- tetragonal lanthanum indium oxide La2InO2 (I4/mmm), biaxially strained by -0.8% in the (001) plane: DFT-PBEsol calculated energy band gap 0.00 eV
- trigonal indium gallium aluminum nitride InGa3Al4N8 (P3m1), at p = 12 GPa: GLLB-SC m_e* 0.40 m_0
- orthorhombic Ti-Co-Ir compound Ti6Co5Ir (Immm), uniaxially strained by -2% along [010]: PET-OMat-S (machine-learned potential) V/N 13.6 Å³/atom
- cubic Rh-Ni compound RhNi7 (Fm-3m): DFT-PBEsol E_f 0.03 eV/atom
- In3Ga2BSb6 (P3m1), -2% biaxial strain in the (11-20) plane: DFT-PBEsol calculated energy band gap 0.00 eV
- rhombohedral Se (R-3): DFT (LDA) m_e* 0.52 m_0
- orthorhombic SnPd: rVV10 N(E) within ~0.2 eV of E_F 0.277 states/eV per atom
- rhombohedral chromium bismuth sulfide CrBiS2 (R-3m): HISS largest single-site spin moment (m_max) 2.986 Bohr magnetons